According to DD-PBE0 on HSE06 geometries, Fe on Ti's site in anatase TiO2 (I41/amd) (charge +1, spin 3/2, about D2d symmetry, nucleus: Ti with 6 O at 1.91 to 2.01 Å, 3.8 Å from the atom with the most spin, mean of 4 alike) (remark: hardly checked against measurements for such a metal; a lower, rearranged state exists) has an isotropic ⁴⁷Ti hyperfine coupling a of -0.45 MHz and an axial ⁴⁷Ti hyperfine coupling b (A∥ = a + 2b) of -0.11 MHz.

According to DD-PBE0 on HSE06 geometries, a Ti vacancy defect in tetragonal strontium titanate (charge -3, spin 1/2, about C1 symmetry, nucleus: Ti with 6 O at 1.86 to 2.06 Å, 1.94 Å from the atom with the most spin) (remark: this charge is never the stable one; some of the distortion may be the host's own) has an isotropic ⁴⁷Ti hyperfine coupling a of 3.73 MHz, an axial ⁴⁷Ti hyperfine coupling b (A∥ = a + 2b) of -0.50 MHz, a quadrupole coupling eQVzz/h of ⁴⁷Ti of 27.3 MHz and a net spin on the atom (in its Voronoi cell) of -0.034 electrons.